Task: estimate the PBE result for trigonal ScInGa2O6 (P-3m1) (shear strain of +4.5% between the [0001] and [1-100] directions).
Answer: electron band mass 0.28 m_e

Q: What does PBEsol give for a nanosheet of WSSe (ε_biax = +3.2% in plane)?
A: The electron band mass is 0.31 m_e.

Task: estimate the PBEsol result for LaTaO4 (P-4m2) (remark: doubtful).
Answer: electron band mass 0.83 m_e

Task: estimate the PBEsol result for rhombohedral InScZnO4 (R3m).
Answer: electron band mass 0.26 m_e

Q: What does PBEsol give for CsCl-type RbBr (Pm-3m) (+2.25% uniaxial strain along [110], other dimensions held)?
A: The electron band mass is 0.31 m_e.

Task: estimate the rSCAN result for rhombohedral Ge5SiN8 (R-3m) (uniaxial [1-100] strain of -2.4%).
Answer: electron band mass 0.36 m_e

Task: estimate the GFN1-xTB (tight binding) result for orthorhombic WMo3S8 (Imm2).
Answer: electron band mass 0.84 m_e

Task: estimate the SCAN result for orthorhombic AgLiTa2O6 (Cmmm).
Answer: electron band mass 0.44 m_e

Task: estimate the SCAN result for ZnIn2Se4 (Aem2).
Answer: electron band mass 0.13 m_e

Task: estimate the PBE result for monoclinic InBAl2N4 (Pm).
Answer: electron band mass 0.27 m_e

Task: estimate the LAK result for orthorhombic GaAl5N6 (Amm2).
Answer: electron band mass 0.33 m_e

Task: estimate the PBEsol result for Ruddlesden-Popper Sr2MnO4 (uniaxial [110] strain of -1%).
Answer: electron band mass 0.38 m_e